When KCsH4 (space group P1, no. 1) is calculated with DFT (r2SCAN), the volume is 21.9 Å^3/atom.
When ReCuBr6 (space group C2/m, no. 12) is calculated with r2SCAN+rVV10, the volume is 27.0 Å^3/atom.
When SnBa2Sb2 (space group Immm, no. 71) is calculated with r2SCAN+rVV10, the volume is 35.7 Å^3/atom.
We ran DFT (r2SCAN) on InMg2Y3 (space group P-3m1, no. 164) and found that its volume is 27.0 Å^3/atom.